Simulation summary

compound, case, theory, remark, result
low-density amorphous structure of InGaZnO4 at 5.24 grams per cubic centimetre, "Zn atom (bonded to 5 O at 1.96 to 2.22 Å), undefected host, quenched structure no. 3", HSE06 on r2SCAN geometries, such values missed their lab check; a learned potential made the glass, ⁶⁷Zn quadrupolar coupling constant C_Q 24.1 MHz
gas-phase bond cleavage in IrOBr3⁻ yielding IrOBr2 + Br⁻, -, ωB97M-V//ωB97X-D3(BJ), not checked against measurements, energy change on dissociation at 0 K 2.05 eV